{"formula": "B19 PtMo", "xc": "r2SCAN+rVV10", "remark": "doubtful: it includes the strain energy of another functional's geometry", "energy of formation [eV per atom]": -0.4}
{"formula": "Pb₄SiGe₃", "sg": "P3m1, no. 156", "xc": "optB88-vdW", "energy of formation [eV per atom]": 0.3}
{"formula": "ZnBaF₅", "sg": "C2/c, no. 15", "xc": "HSE06 hybrid DFT", "energy of formation [eV per atom]": -2.6}
{"formula": "CrVO4-type InPO4", "sg": "Cmcm", "xc": "PBEsol+D3", "remark": "doubtful: it relaxed to a cell whose proportions differ from the given one's by over 8%", "energy of formation [eV per atom]": -2.1}